ωB97X-D3(BJ) predicts that the reaction of TaCl4I with HI to form TaCl3I2 and HCl in the gas phase has a Ta-I bond length in the first product (bond formed by the reaction) of 2.61 Å, a Ta-I Mayer BO (bond formed, product 1) of 1.26, a Ta Hirshfeld charge (first product) of 0.48 e, a new H–Cl bond length in the second product of 1.28 Å and a Mayer bond order between the newly bonded H and Cl atoms in the second product of 0.99.